ordered Sn0.5Ge0.5 [F-43m, No. 216], under biaxial strain of +1.5% in the (001) plane
functional: DFT-HSE06
remark: doubtful
calculated band gap: 0.2 eV

InAl3SbAs3 [P3m1], +3% biaxial strain in the (10-10) plane, other dimensions held
functional: PET-OMat-S (machine-learned potential)
remark: without LO-TO splitting
top optical phonon: 327 cm-1